Computed values

Formula & Symmetry & System & Functional & Remark & Result & experiment \\
\hline
SrGa6 & P4/mmm & neutral H interstitial, 28-atom cell & r2SCAN+SOC & - & N(E) within ~0.4 eV of EF 0.282 states/eV per atom & - \\
β-As2Te3 & - & point defect Zr_Te (6-fold site), site fraction 1/21 & HSE06+D3(BJ) & doubtful: the k-points may have missed a band edge, or a crossing of bands & calculated max. energy gap near EF 0.464 eV; calculated E_gap (HOMO-LUMO) 0.464 eV & undoped As2Te3 (C2/m): band gap 1.0 eV (298 K) \\
Cl2Ti & Fmm2 & two-dimensional crystal, 3-layer-thick film & HSE06+D3 & - & calculated band-gap energy 1.36 eV & - \\
Al3TiZr4 & Fmmm & - & MACE-MPA-0 (machine-learned potential) & - & Voigt–Reuss–Hill shear modulus 49.54 GPa; E_VRH 129.2 GPa; highest Γ-point phonon frequency of the simulation cell 270.5 cm-1; VRH Poisson's ratio 0.304; vL (polycrystal) 5.792 km s⁻¹; transverse elastic wave velocity in the polycrystal 3.075 km s⁻¹ & - \\
1T'-MoTe2 & - & - & OFR2 & - & N(E) within ~0.4 eV of EF 0.340 states/eV per atom & - \\
FeHTi & Pmma & - & GGA-PBEsol & - & bulk modulus B0 202 GPa & - \\
C5Ta2Ti8 & P-1 & - & HISS & - & N(E) within ~0.4 eV of EF 0.481 states/eV per atom & - \\
Ir5RuSi4Ta2 & I4/mmm & - & r²SCAN & doubtful: the average over energy may be far from the value at the Fermi level itself, and can even change the other way & N(E) within ~0.4 eV of EF 0.432 states/eV per atom & - \\
Ba2Pt3Zn6 & P31m & - & r²SCAN & - & N(E) within ~0.4 eV of EF 0.371 states/eV per atom & - \\
Cr2FeSe4(010) & C2/m & 3.6 Å thick layer & HSE & - & net spin moment 1.43 μB/atom & - \\
Sr2Ta2O7 & C2/m & (110) surface, 11.2 Å film & vdW-DF3-opt1 & doubtful: it includes the strain energy of another functional's geometry & E_surf 0.72 J m⁻² & - \\
Bi2CoTi4 & I4/mcm & - & GGA-PBEsol & - & volume per atom 18.7 Å3/atom & - \\
Au4CaP2 & P42/mnm & - & HSE & doubtful: it includes the strain energy of another functional's geometry & formation energy from the elements -0.31 eV atom⁻¹ & - \\
InSn2 & - & (001) thin film, ~7 Å thick, outermost Sn replaced by Si & sX-LDA & doubtful & N(E) within ~0.2 eV of EF 0.428 states/eV per atom & - \\
Hg2Te7Zn5 & I-4m2 & point defect Te_Zn[0] (site 2 of 3), 28-atom host supercell & DSH & - & calculated max. energy gap near EF 1.017 eV; calculated E_gap (HOMO-LUMO) 1.017 eV & - \\
orthorhombic LaTiO3 & Pnma & Ag substituting for Ti, 1 in 8 & GGA-PBEsol & - & N(E) within ~0.4 eV of EF 0.406 states/eV per atom & - \\
Sc2Co6B & Fm-3m & neutral B vacancy, 36-atom cell & PBEsol+DMFT & - & largest screened d-shell local moment in the paramagnetic phase 0.619 μB; largest instantaneous d-shell moment m_inst 1.523 μB & - \\
AuK5P2(11-20) & R-3m & 13.9 Å thick layer & r²SCAN & - & ionization potential (IP) 2.34 eV & - \\
BeCd2O3(110) & Cmc21 & 5.0 Å thick layer & HSE & - & CBM depth below vacuum 3.64 eV & - \\
Cd2HgS4Zn & P1 & point defect Vac_Hg[0], 32 atoms per supercell, pure elements as reference & AM05 & doubtful: it includes the strain energy of another functional's geometry & formation energy 3.15 eV & - \\
Ta2WMn & Fm-3m & (110) surface, 4.4 Å film & r²SCAN & - & N(E) within ~0.2 eV of EF 1.218 states/eV per atom & - \\
AgMo5(100) & P2/m & 5.3 Å thick layer & HSE & - & calculated band-gap energy 0.00 eV & - \\
In5Ir & I4/mcm & point defect Vac_Ir[0], 24-atom host supercell & TM & - & N(E) within ~0.4 eV of EF 0.390 states/eV per atom & - \\
CuGeHfSi(101) & P4/nmm & 10.3 Å thick layer & TASK & - & calculated band-gap energy 0.00 eV & - \\